{"formula": "polar orthorhombic (Pca21) Hf0.5Zr0.5O2 with Al on 6.25% of the cation sites and compensating vacancies on 1.56% of the O sites", "case": "(001) film, ε_xx = ε_yy = -1%, single SQS cell (Hf15Zr15Al2O63)", "xc": "DFT-LDA", "remark": "not checked against measurements", "tr(ε^S)/3 (static, relative)": 23.9, "out-of-plane static dielectric constant at fixed strain": 27.5, "average high-frequency dielectric constant ε_∞": 5.22, "static dielectric constant for E ∥ a (long axis), clamped cell": 19.9, "constant-strain static dielectric constant, b-axis component": 24.3, "low-frequency dielectric constant along [001], the polar axis, at constant strain": 27.5}
{"formula": "Pca2₁ Hf0.5Zr0.5O2 with 6.25% Ce on the cation sites", "case": "(001) film, ε_xx = ε_yy = -3%, single SQS cell (Hf15Zr15Ce2O64)", "xc": "r²SCAN", "remark": "not checked against measurements", "tr(ε^S)/3 (static, relative)": 22.6, "out-of-plane static dielectric constant at fixed strain": 25.0, "average high-frequency dielectric constant ε_∞": 5.03, "static dielectric constant for E ∥ a (long axis), clamped cell": 19.6, "constant-strain static dielectric constant, b-axis component": 23.1, "low-frequency dielectric constant along [001], the polar axis, at constant strain": 25.0}